Calculated properties

Task: estimate the HSE result for the silver rhodium selenide AgRhSe2 (R-3m, No. 166).
Answer: theoretical minimum direct band gap 1.275 eV

Q: What does vdW-DF-cx give for Ti2Pb3O5F4 (I4/mmm, No. 139) (P = 16 GPa)?
A: The theoretical band gap Eg is 1.86 eV.

Task: estimate the r²SCAN result for BaSrZn2Sn2 intermetallic (P-3m1, No. 164) (ε_biax = -2.4% in the (0001) plane).
Answer: (0001) out-of-plane strain 2.169 %

Q: What does SCAN+rVV10 give for Ti2TaSe4Te2 (P3m1, No. 156)?
A: The DOS within ~0.2 eV of EF is 0.708 states/eV per atom.

Task: estimate the LAK result for B2 rhodium aluminide (ε_biax = -0.75% in the (001) plane).
Answer: DOS within ~0.2 eV of EF 0.266 states/eV per atom, average band velocity magnitude at EF 5.651 10⁵ m/s, strain energy per atom 1.866 meV per atom and ⟨σ∥⟩ (tension positive) -2.792 GPa

Q: What does BEEF-vdW give for CdI2-type hafnium(IV) sulfide?
A: The theoretical minimum direct band gap is 2.071 eV.

Q: What does DSH give for cadmium metaniobate (C2/m, No. 12) (ε_biax = -2.4% in the (001) plane)?
A: The theoretical band gap Eg is 5.97 eV.

Task: estimate the r²SCAN result for Y3CoAg2 intermetallic (P4/mmm, No. 123).
Answer: magnetization M 0.11 μ_B/atom

Task: estimate the r²SCAN result for AuRbH2S2 (Pm, No. 6).
Answer: mean atomic volume 22.0 Å³/atom

Task: estimate the r²SCAN result for copper germanium telluride (Cc, No. 9).
Answer: d_min(Cu–any atom) 2.549 angstrom

Q: What does HSE06+D3 give for TiS2Br2 (C2/m, No. 12)?
A: The mean bond length between the Ti site and its 8 nearest neighbours is 2.556 angstrom.

Task: estimate the GGA-PBEsol result for Co4PdCu intermetallic (P-6, No. 174).
Answer: magnetization M 1.18 μ_B/atom

Q: What does RS-DDH+SOC give for Pb4SSe2Te (P2/m, No. 10) (remark: doubtful: the k-mesh, or the interpolation on it, may be too coarse)?
A: The theoretical band gap Eg is 0.25 eV.

Q: What does MS-B86bl give for Pt3Ni4 intermetallic (Immm, No. 71) (nonmagnetic calculation) (remark: doubtful: it includes the strain energy of another functional's geometry)?
A: The energy with respect to the ferromagnetically initialized state is 91.02 meV per Ni atom.

Q: What does PET-MAD-S 1.6 (machine-learned potential) give for the tin germanide SnGe (Pmma, No. 51)?
A: The Voigt–Reuss–Hill shear modulus is 25.16 GPa, the VRH-averaged elastic modulus E is 64.37 GPa, the ν_VRH is 0.279, the Vickers hardness (empirical model) is 3.799 GPa, the polycrystalline P-wave velocity is 3.879 km s⁻¹ and the transverse elastic wave velocity in the polycrystal is 2.147 km s⁻¹.

Task: estimate the WC result for MnFeCo3Ni3 (P4mm) (+3.6% biaxial strain in the (001) plane).
Answer: DOS within ~0.2 eV of EF 1.164 states/eV per atom, spin polarization P close to the Fermi level -1.74 % and highest spin moment of any atom 2.643 μB